Calculated properties

r²SCAN+rVV10 predicts that the reaction O-BCl2* + H2O2 → O-BCl(OOH)* + HCl (co-reactant's ligand exchange; following O-H* + BCl3 → O-BCl2* + HCl; the grafted B is bonded to one O of the surface) on hydroxylated α-cristobalite SiO2(101) (single silanols, 4.9 OH/nm²) (1.63 nm² supercell) has a length of the new B-O bond in the product of 1.37 Å and a length of the new H-O bond in the product of 0.97 Å.